Computed values

tetragonal ZnGaAlSe$_4$ (I$\bar{4}$) by DFT (r2SCAN) -> max. polar LO freq. 395 cm⁻¹
orthorhombic Cs$_2$AgI$_3$ (Pnma) by r²SCAN and r²SCAN+rVV10 -> max. polar LO freq. 120 cm⁻¹